With PBE, we obtain for SnSi₂Se₆ in C2, monoclinic a V/N of 28.9 Å^3/atom.
Calculations on HfZrTiN3 in P3m1 with SevenNet-l3i5 (machine-learned potential) yield a V/N of 11.2 Å^3/atom.
With PBE, we obtain for Hf2Nb2Si3Ge in Pm (remark: doubtful: it includes the strain energy of another functional's geometry) a formation enthalpy of -0.60 eV/atom.
Calculations on Ge3SiO8 in P2 (+1% biaxial strain in the (001) plane) with GLLB-SC yield an effective mass of electrons of 0.31 m₀.